Simulation summary

ωB97M-V//r2SCAN+rVV10 run on ZnF2(110) slab, ligand transfer F* + BBr3 → Br* + BFBr2, which hands Br to a top Zn atom (originally bonded to 5 F), A = 1.65 nm² per surface cell (remark: r2SCAN+rVV10 missed its lab check on barriers; a higher saddle may lie on the way; a lower path may exist) finished: activation barrier relative to the adsorbed state = 0.34 eV, energy of the TS referenced to the separated reactants = -1.18 eV, reverse barrier height referenced to the adsorbed products = 0.14 eV
r²SCAN run on indium gallium oxide (amorphous, 2 In per 1 Ga), O atom (bonded to 3 In and 1 Ga; 2.76 Å from the defect) at an O vacancy (charge 0; the missing O was bonded to 3 In; nearest metals In at 1.6 Å, In at 1.9 Å, In at 2.3 Å, In at 3.3 Å and In at 3.5 Å) (remark: not checked against measurements; a learned potential made the glass; with the core hole its sign may differ) finished: O 1s binding energy shift in the initial-state approximation, relative to the O mean in the pristine film = 0.26 eV, defect-induced initial-state shift in the O 1s binding energy of the same atom = 0.23 eV